DFT results

GFN1-xTB (tight binding) gives NbRu3O8 (Cmmm) ((100) in-plane biaxial strain of -1%) a mean atomic volume of 10.5 Å3/atom.